Computed values

Q: What does HSE06 hybrid DFT give for a magnesium-site vacancy (V(Mg)) in Mg2Ti3O8 (P63mc, hexagonal) (2b site (1/3, 2/3, 0))?
A: The (+4/+3) defect level above the top of the valence band is 1.07 eV, the (+4/+3) defect level below the bottom of the conduction band is 3.32 eV, the (+3/+2) defect level above the top of the valence band is 1.49 eV, the (+3/+2) defect level below the bottom of the conduction band is 2.91 eV, the (+2/-2) defect level above the top of the valence band is 1.61 eV and the (+2/-2) defect level below the bottom of the conduction band is 2.78 eV.